Calculated properties

Task: estimate the BLYP result for a neutral Al vacancy defect (v_Al) (site 2 of 2) in InAl2N3 (indium aluminum nitride) (space group R3) (relative to the pure elements, supercell of 24 atoms) (remark: doubtful: it includes the strain energy of another functional's geometry).
Answer: energy of formation 9.15 eV

Task: estimate the DFT-r2SCAN result for a neutral P-on-Ga antisite (site 4 of 4) in Ga4Al2N5P (space group Cm) (36-atom cell, from the pure elements).
Answer: energy of formation 3.96 eV

Task: estimate the DFT-r2SCAN result for a neutral Sr vacancy defect (v_Sr) in Sr4YSe5 (strontium yttrium selenide) (space group I4/m) (relative to the pure elements, supercell of 30 atoms).
Answer: energy of formation 1.79 eV

Q: What does r2SCAN+D3(BJ) give for a neutral La vacancy defect (v_La) in intermetallic LaYBi (space group P4/nmm) (relative to the pure elements, supercell of 24 atoms) (remark: doubtful: it includes the strain energy of another functional's geometry)?
A: The energy of formation is 2.82 eV.

Q: What does DFT-PBEsol give for a neutral Si-on-Mo antisite defect (Si_Mo) (15-fold site) in Mo9NiSi6 (molybdenum nickel silicide) (space group C2) (relative to the pure elements, supercell of 32 atoms)?
A: The energy of formation is 1.39 eV.

Task: estimate the SevenNet-0 (machine-learned potential) result for a neutral F vacancy (site 1 of 3) in MgAuF5 (space group P-1) (28-atom cell, from the pure elements).
Answer: energy of formation 2.00 eV

Task: estimate the r2SCAN+D3(BJ)-ATM result for neutral O in an interstitial position (O_i) in Ag10In3SnSb2 (silver indium tin antimonide) (space group Pm) (relative to the pure elements, supercell of 32 atoms) (remark: doubtful: it includes the strain energy of another functional's geometry).
Answer: energy of formation -1.19 eV

Q: What does vdW-DF-C09 give for a neutral Sc vacancy defect (v_Sc) in Sc2HfS4 (scandium hafnium sulfide) (space group Cmmm) (relative to the pure elements, supercell of 28 atoms) (remark: doubtful: it includes the strain energy of another functional's geometry)?
A: The energy of formation is 2.69 eV.

Q: What does MS0 give for a neutral Hg-on-S antisite defect (Hg_S) (next to 2 Hg) in CdHg5S6 (cadmium mercury sulfide) (space group P1) (relative to the pure elements, supercell of 24 atoms) (remark: doubtful: it includes the strain energy of another functional's geometry)?
A: The energy of formation is 1.65 eV.

Q: What does DFT-r2SCAN give for a neutral Ni-on-Ti antisite defect (Ni_Ti) in intermetallic Ti2NiZn5 (space group I4/mmm) (relative to the pure elements, supercell of 32 atoms)?
A: The energy of formation is 0.09 eV.

Task: estimate the DFT-r2SCAN result for a neutral S-on-Se antisite in MoVS3Se (space group Pmm2) (24-atom cell, from the pure elements) (remark: doubtful: it includes the strain energy of another functional's geometry).
Answer: energy of formation -0.45 eV

Task: estimate the TM result for a neutral Au vacancy defect (v_Au) in intermetallic Mg4Pt2PdAu (space group R-3m) (relative to the pure elements, supercell of 32 atoms) (remark: doubtful: it includes the strain energy of another functional's geometry).
Answer: energy of formation 1.09 eV

Q: What does DFT-HSE06 give for a neutral N-on-Br antisite defect (N_Br) in Ba2CN2BrI (space group Cm) (relative to the pure elements, supercell of 28 atoms)?
A: The energy of formation is 6.13 eV.

Task: estimate the DFT-r2SCAN result for a neutral Mg vacancy in MgZn5O6 (space group P-4m2) (48-atom cell, from the pure elements).
Answer: energy of formation 8.44 eV

Task: estimate the DFT-PBEsol result for a neutral Cs vacancy defect (v_Cs) in CsLuTe2 (cesium lutetium telluride) (space group R-3m) (relative to the pure elements, supercell of 28 atoms) (remark: doubtful).
Answer: energy of formation 2.20 eV

Task: estimate the PET-MAD-S 1.6+D3(BJ) (machine-learned potential) result for a neutral Se vacancy defect (v_Se) (site 4 of 6) in HfPt3S2Se6 (space group Cm) (relative to the pure elements, supercell of 24 atoms).
Answer: energy of formation 2.54 eV